DFT results

* bare TiN(100), SiH3(NSi2H6) adsorbed on a full inhibitor layer of aniline (bound by aniline → C6H6N* + ½ H2; 4.5 per nm²), 1.78 nm² cell: r²SCAN+rVV10 (remark: not checked against measurements; its electronic state is in doubt) E_ads of the molecule (negative = bound) -0.34 eV